crystal & symmetry & case & theory & remark & result \\
\hline
La4SeS3O4 & Cm, monoclinic & - & SevenNet-l3i5 (machine-learned potential) & - & average volume per atom 20.0 Å³ per atom \\
Pd4Ni2Ge2Si & Amm2, orthorhombic & neutral Si vacancy, 36-atom cell & optB86b-vdW & - & density of states N(E) averaged over approximately EF ± 0.4 eV 0.417 states/eV per atom \\
FeCoPt2 & Pmmm, orthorhombic & - & PET-OMat-S (machine-learned potential) & - & bulk modulus K 68 GPa \\
BaIrGe & P4/nmm, tetragonal & substitutional Si impurity at the Ge site, 1 in 16 & BEEF-vdW & doubtful: it includes the strain energy of another functional's geometry & ΔE_sub -0.45 eV \\